As measured, Al3Na5F14 (P4/mnc) has a refractive index of 1.33 (chiolite) and a size of the birefringence of 0.007 (chiolite, single crystal, at 589 nm). HSE06 gives tetragonal Al3Na5F14 in P4/mnc an electronic permittivity of 1.83, a refractive index of 1.35, a birefringence of 0.006, a reflectance below the gap of 0.022 and an electronic polarisability of 13.0 Å³ per formula unit. r2SCAN predicts that monoclinic IrSiSe in P21/c has an electronic permittivity of 14.7, an ionic permittivity of 3.89, a refractive index of 3.84, a birefringence of 0.271, a reflectance below the gap of 0.344 and an electronic polarisability of 10.2 Å³ per formula unit. r2SCAN and r2SCAN+rVV10 predicts that monoclinic K2C6O4Br2·2H2O in P21/c has an electronic permittivity of 3.09, an ionic permittivity of 2.71, a refractive index of 1.76, a birefringence of 0.209, a reflectance below the gap of 0.076 and an electronic polarisability of 25.3 Å³ per formula unit. Measurements on CsH2PO4 (P21/m) find a refractive index of 1.524 (at 589 nm, greatest principal value, optical microscopy). HSE06 predicts that monoclinic cesium dihydrogen phosphate in P21 has an electronic permittivity of 2.27, a refractive index of 1.51, a birefringence of 0.025, a reflectance below the gap of 0.041 and an electronic polarisability of 8.33 Å³ per formula unit. r2SCAN and HSE06 gives triclinic Y5Gd3O12 in P1 an electronic permittivity of 3.62, an ionic permittivity of 9.50, a refractive index of 1.90, a birefringence of 0.001, a reflectance below the gap of 0.097 and an electronic polarisability of 33.9 Å³ per formula unit. r2SCAN and r2SCAN+rVV10 gives Ag2SiTe2Se in Cmc21 an electronic permittivity of 9.71, an ionic permittivity of 2.54, a refractive index of 3.12, a birefringence of 0.251, a reflectance below the gap of 0.264 and an electronic polarisability of 29.7 Å³ per formula unit. r2SCAN predicts that orthorhombic RbLiB2H8 in Cmc21 (remark: has imaginary modes) has an electronic permittivity of 2.44, a refractive index of 1.56, a birefringence of 0.021, a reflectance below the gap of 0.048, an electronic polarisability of 9.68 Å³ per formula unit and a highest polar longitudinal frequency of 2467 cm-1. r2SCAN predicts that tetragonal silver bismuth tungstate in I-4 has an electronic permittivity of 5.01, an ionic permittivity of 34.2, a refractive index of 2.24, a birefringence of 0.077, a reflectance below the gap of 0.146 and an electronic polarisability of 22.1 Å³ per formula unit. r2SCAN predicts that monoclinic LiSbS2 in C2/c has an electronic permittivity of 9.32, an ionic permittivity of 67.0, a refractive index of 3.05, a birefringence of 0.610, a reflectance below the gap of 0.257 and an electronic polarisability of 15.1 Å³ per formula unit. HSE06 predicts that monoclinic Co2Sr3O6 in C2/c has an electronic permittivity of 4.59, a refractive index of 2.14, a birefringence of 0.353, a reflectance below the gap of 0.132 and an electronic polarisability of 18.1 Å³ per formula unit. r2SCAN and r2SCAN+rVV10 gives rhombohedral In4HgP4S in R3m an electronic permittivity of 9.48, an ionic permittivity of 4.96, a refractive index of 3.08, a birefringence of 0.044, a reflectance below the gap of 0.260 and an electronic polarisability of 45.0 Å³ per formula unit. HSE06 predicts that NiTi2O2(PO4)2 in P21/c has an electronic permittivity of 3.62, a refractive index of 1.90, a birefringence of 0.182, a reflectance below the gap of 0.097 and an electronic polarisability of 19.2 Å³ per formula unit.